Computed values

Compound	Space group	Case	Theory	Remark	Result
Heusler FeCo2Ge	Fm-3m	-3% biaxial strain in the (110) plane, other dimensions held	DFT-LDA	doubtful: the average over energy may be far from the value at the Fermi level itself, and can even change the other way	DOS within ~0.2 eV of EF 1.417 states/eV per atom
Nb2WS4Te2	P3m1	-	rev-vdW-DF2	-	mass per unit volume 6.403 g/cm3; mean NN distance 2.568 angstrom; lattice parameter a 3.381 angstrom; unit-cell edge length c 19.73 angstrom; ⟨dNN⟩ (Nb site, 6-fold coordination) 2.491 angstrom
AlAg2MgBa	I-4m2	-0.5% [110] uniaxial strain	MACE-MPA-0 (machine-learned potential)	-	ΔE vs. the undeformed cell 0.059 meV atom⁻¹; uniaxial stress (+ tensile, − compressive) -0.149 GPa
In2ZnTi	P4/mmm	-	HSE06 hybrid DFT	-	V/N 18.6 Å^3/atom
GaNiInF6	P312	-	HISS	-	harmonic mean of the directional hole effective masses 1.626 m0; Voigt–Reuss–Hill shear modulus 14.86 GPa; VRH Young's modulus 39.70 GPa; max. atomic spin moment ms 1.816 μB; VRH Poisson's ratio 0.336; polycrystalline longitudinal elastic wave velocity vl 3.830 km s⁻¹
Ag2BaSiS3Se	Cmc21	-	MACE-MPA-0 (machine-learned potential)	-	V/N 24.3 Å^3/atom
NbFeAs	P-62m	-	r2SCAN meta-GGA	not the ground state; doubtful: it relaxed to a cell whose proportions differ from the given one's by over 8%	DOS within ~0.2 eV of EF 0.427 states/eV per atom; spin polarisation near the Fermi level 14.86 %; Voigt–Reuss–Hill shear modulus 78.06 GPa; VRH Young's modulus 205.3 GPa; elastic constant C11 262.3 GPa; elastic constant C12 129.0 GPa
SO4	C2/c	-	DFT-LDA	-	max. atomic spin moment ms 0.323 μB